DFT results

With optB88-vdW, we obtain for the orthorhombic V₃Cu (0 1 0) surface (No. 65) (slab thickness = 9.7 Å) a WF of 4.7 eV.
Calculations on a two-dimensional structure of monoclinic MgSc₂Br₆ (No. 12) (2 layers thick) with r2SCAN+D3(BJ) yield a WF of 3.6 eV.
Calculations on a (110) thin film of Sr₂Cu (thickness ~8 Å, Mg replacing the outermost Cu atoms) with r2SCAN meta-GGA yield a WF of 3.0 eV.
Calculations on the monoclinic CaAs₂ (0 1 0) surface (No. 11) (slab thickness = 5.7 Å) with BLYP+D3(BJ) yield a WF of 3.3 eV.
Calculations on the rhombohedral Ag₃Ga₂ (10-11) surface (No. 148) (slab thickness = 12.0 Å) with HISS yield a WF of 4.4 eV.
With r2SCAN meta-GGA, we obtain for a (110) thin film of YSi₂ (thickness ~8 Å, Lu replacing the outermost Y atoms) a WF of 3.9 eV.
With WC, we obtain for the (100) surface of Nb4Pt (Fmmm) (5.2 Å film) a WF of 3.5 eV.
With DFT (PBEsol), we obtain for the (110) surface of PtNi2CuAl4 (P4mm) (10.3 Å film) a WF of 4.8 eV.
Calculations on the ThCr2Si2-type BaRu₂As₂ (1 0 1) surface (slab thickness = 11.8 Å) with DFT (PBEsol) yield a WF of 4.3 eV.
With HSE03, we obtain for the rhombohedral Ta₄Mo₃ (0001) surface (No. 166) (slab thickness = 19.6 Å) a WF of 3.7 eV.
With EV93, we obtain for the (11-20) surface of VMoN2 (P-6m2) (4.2 Å film) a WF of 3.4 eV.
Calculations on the orthorhombic BaInAs (0 0 1) surface (No. 62) (slab thickness = 9.5 Å) with HSE06 hybrid DFT (remark: doubtful) yield a WF of 3.4 eV.
Calculations on the rhombohedral IrRhNi₂Al₄ (11-20) surface (No. 166) (slab thickness = 4.2 Å) with HSE06 hybrid DFT yield a WF of 4.9 eV.
Calculations on the (311) surface of RhCo3 (Pm-3m) (6.5 Å film) with BLYP yield a WF of 4.3 eV.
With WC, we obtain for the monoclinic W₅Ag₂ (1 1 0) surface (No. 12) (slab thickness = 8.7 Å) a WF of 4.6 eV.
Calculations on the cubic Au (3 1 1) surface (No. 229) (slab thickness = 9.3 Å) with r2SCAN meta-GGA yield a WF of 5.2 eV. In experiments on Au (Fm-3m), the work function is 5.1 eV (approximate).
With DFT (PBEsol), we obtain for the orthorhombic CaRhBi (1 0 0) surface (No. 62) (slab thickness = 10.9 Å) a WF of 4.0 eV.
With DFT (PBEsol), we obtain for the tetragonal IrNiCu₄ (1 1 0) surface (No. 123) (slab thickness = 9.2 Å) a WF of 5.1 eV.
With DFT (PBEsol), we obtain for the tetragonal Ni₄Zn (1 0 1) surface (No. 87) (slab thickness = 8.9 Å) a WF of 4.6 eV.
With r2SCAN+rVV10, we obtain for the monoclinic FeTi₂Si₂ (0 1 0) surface (No. 12) (slab thickness = 5.6 Å) a WF of 4.4 eV.
With DFT-LDA, we obtain for the monoclinic PtAuAg₂ (0 1 0) surface (No. 12) (slab thickness = 8.5 Å) a WF of 5.0 eV.
With r2SCAN meta-GGA, we obtain for the tetragonal Sc₅ZrRh₄ (1 1 0) surface (No. 123) (slab thickness = 9.0 Å) a WF of 3.9 eV.
Calculations on the trigonal Ni₆Cu₃Sn₂Sb (10-10) surface (No. 164) (slab thickness = 7.2 Å) with HSE06 hybrid DFT yield a WF of 4.6 eV.
Calculations on the (100) surface of ScCuB (Cmcm) (3.4 Å film) with GAM yield a WF of 3.2 eV.
With rev-vdW-DF2, we obtain for the (110) surface of RuZn4 (I4/m) (17.7 Å film) a WF of 3.7 eV.
With DFT (PBEsol), we obtain for the monoclinic Pt₂Ni₅ (0 0 1) surface (No. 12) (slab thickness = 17.0 Å) a WF of 4.6 eV.
With HSE06 hybrid DFT, we obtain for the rhombohedral Ta₃V₃Rh₂ (10-10) surface (No. 155) (slab thickness = 10.0 Å) a WF of 4.0 eV.
With r2SCAN+SOC, we obtain for the tetragonal HfTa₂Ge₂ (1 0 1) surface (No. 127) (slab thickness = 12.5 Å) a WF of 3.9 eV.
Calculations on the (10-10) surface of IrCo5 (P-62m) (15.1 Å film) with DFT (PBEsol) yield a WF of 4.5 eV.
Calculations on the (100) surface of AgSO4 (I-4) (5.9 Å film) with HSEsol yield a WF of 8.0 eV.
Calculations on the orthorhombic TaMn₂Co₃ (0 1 0) surface (No. 65) (slab thickness = 6.2 Å) with r2SCAN meta-GGA (remark: doubtful) yield a WF of 4.7 eV.
Calculations on the (110) surface of CaZn (Pm-3m) (10.2 Å film) with r2SCAN+rVV10 yield a WF of 3.2 eV.